Formula & Space group & Case & Theory & Remark & Result \\
\hline
La3LuO6 & Pm & neutral O-site vacancy (site 2 of 6), 30-atom cell, from the pure elements & SevenNet-l3i5+D3(BJ) (machine-learned potential) & - & defect formation energy 6.73 eV \\
Ag5Al7 & Pm & neutral Ag-site vacancy (site 2 of 5), 24-atom cell & LDA & - & density of states within about 0.4 eV of the Fermi level 0.332 states/eV per atom \\
MgNiP & P63/mmc & S replacing P, 1 in 8 & r2SCAN & - & substitution energy -0.46 eV \\
U2PN2 & P-3m1 & Se replacing P, 1 in 6 & PBEsol & - & substitution energy -0.48 eV \\
Ag3Cu2Al3 & P3m1 & - & MS-B86bl & - & density of states within about 0.2 eV of the Fermi level 0.303 states/eV per atom \\
GeSi5 & R3 & neutral Si-site vacancy (site 5 of 6), 48-atom cell & r2SCAN0 & - & net spin moment of the cell 0.000 μB; largest spin moment on one atom 0.000 μB \\
YB2C & Pbam & N substituting for B (next to 1 B and 2 C), 1 in 16 & r2SCAN+SOC & - & density of states within about 0.4 eV of the Fermi level 0.207 states/eV per atom \\
ZrO2 (zirconium oxide) & P42/nmc & Ag replacing Zr, 12.5% Ag & SCAN+rVV10 & - & net spin moment of the cell 0.999 μB; largest spin moment on one atom 0.296 μB \\
MgZn2WO6 & R3 & neutral Zn vacancy (6-fold site), 40-atom cell & r2SCAN & - & net spin moment of the cell 2.001 μB; largest spin moment on one atom 0.178 μB \\
Pd3AuZn & C2/c & - & SevenNet-0 (machine-learned potential) & - & lowest optical phonon at the zone centre (negative if imaginary) 26.07 cm⁻¹ \\
Sb6Se4Te5 & P-1 & - & MN12-SX & - & computed widest gap near the Fermi level 0.337 eV; computed gap between filled and empty levels 0.337 eV \\
GaAlBN3 & Cmc21 & neutral N-site vacancy (site 1 of 3), 24-atom cell & MGGAC & doubtful: the moment doesn't fit the electron count, so bands are partly filled on this k-mesh & net spin moment of the cell 0.708 μB; largest spin moment on one atom 0.126 μB \\
Cs2NiBr5 & I4mm & (100) surface, 15.0 Å film & vdW-DF-C09 & doubtful: it includes the strain energy of another functional's geometry & surface energy 0.26 J/m2 \\
Rb2MgZnAu2Te4 & C222 & - & B3PW91 & - & computed band gap 2.96 eV \\
Ba2Ag3ZnAl4 & P-4m2 & neutral Zn antisite on the Al site (site 2 of 3), 40-atom cell, from the pure elements & PBEsol & - & defect formation energy 0.25 eV \\
CaNi4O8 & R-3m & Si replacing O (site 1 of 2), 1 in 16 & MGGAC & doubtful: the moment doesn't fit the electron count, so bands are partly filled on this k-mesh & computed gap between filled and empty levels 0.000 eV \\